First-principles data

Within PBEsol+D3(BJ), InAlGaN3 [Cm] is found to have a cell volume per atom of 12 Å3/atom.

Within DFT-LDA, NaLiNb2O6 [No. 146] (remark: doubtful: it includes the strain energy of another functional's geometry) is found to have a ΔE_f of -2.9 eV per atom.

A neutral Al vacancy in MnAl2O4 spinel [Fd-3m] (28-atom cell) was studied in RPBE, where its calculated widest DOS gap near the Fermi level E_F equals 1.701 eV and its calculated energy separation between the highest filled and lowest empty states equals 0.000 eV.

A (110) film of LiPd2Sn (around 9 angstroms thick, outermost tin swapped out for zinc) was studied in GGA-PBE (remark: doubtful), where its average DOS within approximately ±0.2 eV of the Fermi level equals 0.465 states/eV per atom.

A Se-for-As substitution (Se_{As}) in In2GaP2As [No. 156] (on 1 of 4 sublattice sites) was studied in LAK (remark: doubtful: it includes the strain energy of another functional's geometry), where its substitution energy E_sub equals 0.5 eV.

Within GGA-PBEsol, a Ta-for-W substitution (Ta_{W}) in WGeSi [No. 107] (doped with 11.1% tantalum) is found to have an average DOS within approximately ±0.4 eV of the Fermi level of 0.227 states/eV per atom.

an InAl2PAs2(0 1 0) slab [No. 8] (thickness t = 8.1 Å) was studied in HSE06@PBE, where its calculated E_g (direct) equals 2.185 eV.

Within SevenNet-l3i5 (machine-learned potential), TiMoCoAu [No. 99] is found to have a cell volume per atom of 15 Å3/atom.

Within GGA-PBEsol, a neutral Ag antisite on the Ge site (Ag_{Ge}) in Li2Ag4SnGe [No. 166] (32-atom host supercell) is found to have an average outward displacement of the defect's nearest neighbors of 0.055 Å and a largest displacement of a host atom of 0.075 Å.

A sheet of GeTiO3 [No. 148] (2-layer stack) was studied in r²SCAN+rVV10 (remark: doubtful: the cells may differ in a second way, such as a distortion that only some of them made, so their differences needn't come from the stated change), where its calculated E_g (direct) equals 1.762 eV.

A neutral P antisite on the In site (P_{In}) (next to 1 As, 2 P and 1 Sb) in In4P2AsSb [No. 25] (relative to the pure elements, supercell of 32 atoms) was studied in r²SCAN, where its E_form equals 2.5 eV.

B27 FeB was studied in GGA-PBEsol, where its total magnetic moment per atom equals 0.6 μB per atom. In experiments on it, the saturation moment per atom is 0.56 μB (FeB type, bulk magnetic measurements).

Within GGA-PBEsol, Cd2Mg3ZnO6 [P1] is found to have a cell volume per atom of 13 Å3/atom.

Within MACE-MPA-0 (machine-learned potential), the (11-20) surface of Ga2GeTe [R3m] (4.2 Å film) is found to have a surface formation energy of 0.4 J m⁻².

Within GGA-PBEsol, a neutral Ta antisite on the W site (Ta_{W}) in TaWMoP3 [No. 156] (24-atom host supercell) is found to have an average DOS within approximately ±0.4 eV of the Fermi level of 0.397 states/eV per atom.

A sheet of HfZrTaSe6 [No. 8] (2-layer stack) was studied in PBE+D3(BJ), where its work function φ equals 5.0 eV.